Computed values

DFT-LDA predicts that Sn4S3Se5 (space group Cm) (Cm ordered phase, 33% dissimilar pairs) (remark: doubtful: it includes the strain energy of another functional's geometry) has an energy measured from that of the Cm ordering with an unlike-pair fraction of 46% of 2.058 meV/atom.

HSEsol gives InGaAl2Sb4 (space group P1) (Cm ordered phase, 54% dissimilar pairs) (remark: doubtful: it includes the strain energy of another functional's geometry) an energy measured from that of the Cm ordering with an unlike-pair fraction of 46% of 2.031 meV/atom.

DFT (PBEsol) gives In2GaAlP4 (space group P1) (P1 order with 50% unlike pairs) an energy measured from that of the Cm ordering with an unlike-pair fraction of 46% of -8.511 meV/atom.

DFT (PBE) gives CdHgZn2S4 (space group P1) (Cm ordered phase, 54% dissimilar pairs) (remark: doubtful: it includes the strain energy of another functional's geometry) an energy measured from that of the Cm ordering with an unlike-pair fraction of 46% of -20.34 meV/atom.

Stillinger-Weber (force field) predicts that Hg4S2SeTe (space group P1) (Cm order with 54% unlike pairs) has an energy measured from that of the Cm ordering with an unlike-pair fraction of 46% of -7.160 meV/atom.